Calculated properties

According to MACE-MPA-0 (machine-learned potential), MoCr5AlGa (space group #115) (SL with (m, n) = (2, 2)) has a compression modulus of 182 GPa.

According to DFT (PBEsol), ordered HgSe0.5S0.5 (space group #115) (SL with (m, n) = (3, 3)) has a compression modulus of 55 GPa.

At the HSE06+D3(BJ) level, ordered Ta0.5Nb0.5S2 (space group #164) (SL with (m, n) = (1, 1)) shows a compression modulus of 60 GPa.

According to PET-OMat-S (machine-learned potential), FeCoC (space group #18) (SL with (m, n) = (2, 2)) has a compression modulus of 227 GPa.

At the PET-MAD-S 1.6 (machine-learned potential) level, Pd3CuAgSb (space group Pmmm) (1 + 1 superlattice) shows a compression modulus of 124 GPa.

According to SevenNet-l3i5 (machine-learned potential), BaInSnH (space group #156) has a compression modulus of 33 GPa.

According to MACE-MPA-0 (machine-learned potential), Nb5RuSi2 (space group P-4m2) has a compression modulus of 207 GPa.

At the DFT (r2SCAN) level, TiRhCu2Ni2 (space group #115) (SL with (m, n) = (2, 2)) shows a compression modulus of 207 GPa.

At the PET-OMAD-S (machine-learned potential) level, Ca2SnPbAsP (space group #99) (SL with (m, n) = (1, 1)) shows a compression modulus of 42 GPa.

According to EAM (force field), Ag4PtAu (space group #164) (SL with (m, n) = (1, 1)) has a compression modulus of 128 GPa.

According to SevenNet-l3i5 (machine-learned potential), ordered Ta0.5Nb0.5V2 (space group #216) has a compression modulus of 199 GPa.

According to rev-vdW-DF2, NbSeS (space group #160) (SL with (m, n) = (1, 1)) has a compression modulus of 50 GPa.

According to hybrid DFT (HSE06), α-Ta2C (space group P-3m1) has a compression modulus of 281 GPa.

According to SevenNet-l3i5 (machine-learned potential), NbNi3 (space group #194) has a compression modulus of 205 GPa.

At the PET-MAD-S 1.6 (machine-learned potential) level, CsRbAgCuTe2 (space group #187) (SL with (m, n) = (2, 2)) shows a compression modulus of 27 GPa.

According to PET-OMAD-S (machine-learned potential), Zn2SnGeAs4 (space group Pc) (2 + 2 superlattice) (remark: doubtful: a label or description may not fit the structure that was computed) has a compression modulus of 61 GPa.

At the hybrid DFT (HSE06) level, FeCoRuGe (space group #216) (SL with (m, n) = (1, 1)) shows a compression modulus of 210 GPa.

According to DFT (PBEsol), ordered Mo1.5W1.5Si (space group #148) (SL with (m, n) = (2, 2)) has a compression modulus of 281 GPa.

According to PET-MAD-S 1.6 (machine-learned potential), VRu2Zn (space group #123) has a compression modulus of 194 GPa.

According to DFT (PBEsol), BaMgCoGa2 (space group #123) has a compression modulus of 65 GPa.

According to PET-OMat-S (machine-learned potential), Ni6SnSb (space group #164) (SL with (m, n) = (2, 2)) has a compression modulus of 168 GPa.

At the MACE-MPA-0 (machine-learned potential) level, CuPtAl3 (space group #13) (SL with (m, n) = (2, 2)) shows a compression modulus of 132 GPa.

According to MACE-MPA-0 (machine-learned potential), GdDyH6 (space group P-6m2) (1 + 1 superlattice) has a compression modulus of 90 GPa.

According to MACE-MPA-0 (machine-learned potential), TaTiCo2Pt2Al2 (space group P2/m) (2 + 2 superlattice) has a compression modulus of 201 GPa.